DFT results

Within r2SCAN+SOC, electrons in YAgP2S6 in P-31c is found to have a 600 K Seebeck coefficient when doped to 1e+18 carriers per cubic centimeter of -723 μV K⁻¹, a 600 K Seebeck coefficient when doped to 1e+19 carriers per cubic centimeter of -524 μV K⁻¹, a 600 K Seebeck coefficient when doped to 1e+20 carriers per cubic centimeter of -325 μV K⁻¹ and a 600 K Seebeck coefficient when doped to 1e+21 carriers per cubic centimeter of -126 μV K⁻¹.